Simulation summary

Crystal; Symmetry; Case; Functional; Remark; Highest-frequency Γ mode without LO–TO splitting [cm^-1]
TaW intermetallic; Cmmm, no. 65; +3% uniaxial strain along [100], other dimensions held; EAM (force field); without LO-TO splitting; 188